Ba2ZrTiO6 (Pmm2) by r2SCAN -> mean atomic volume 14 Å³/atom
ordered Sn0.5Ge0.5S0.25Se0.25Te0.5 (Pm, No. 6), 4 + 4 superlattice by r2SCAN+rVV10 -> mean atomic volume 28 Å³/atom
ordered Sr0.5Ca0.5 (Pmmn, No. 59), 2 + 2 superlattice by revPBE+D3(BJ) -> mean atomic volume 46 Å³/atom
Ba2TeSe (P4/mmm), 3 + 3 superlattice by CHGNet 0.3.0 (machine-learned potential) -> mean atomic volume 41 Å³/atom
Ti4Ta2AlCrC4 (P-3m1, No. 164), 2 + 2 superlattice by PBEsol -> mean atomic volume 12 Å³/atom
Cs2LiBi (Cmcm, No. 63) by PET-MAD-S 1.6 (machine-learned potential) -> mean atomic volume 46 Å³/atom
Ga3AlAs4 (Amm2) by PET-MAD-S 1.6 (machine-learned potential) -> mean atomic volume 23 Å³/atom
ordered GaP0.5Sb0.25As0.25 (Cm, No. 8), 1 + 1 superlattice by PET-OMAD-S (machine-learned potential) -> mean atomic volume 23 Å³/atom
ordered Hf0.5Zr0.5VSiGe (Pmm2, No. 25), 2 + 2 superlattice by PBEsol -> mean atomic volume 16 Å³/atom
ordered CsSn0.5Ge0.5I2Br (Pmmm, No. 47), 2 + 2 superlattice by PBEsol -> mean atomic volume 40 Å³/atom
Ti2FeNiSn2 (P-4m2, No. 115), 2 + 2 superlattice by PET-OMat-S (machine-learned potential) -> mean atomic volume 18 Å³/atom
AgIr (P4/mmm), 3 + 3 superlattice by PBE -> mean atomic volume 16 Å³/atom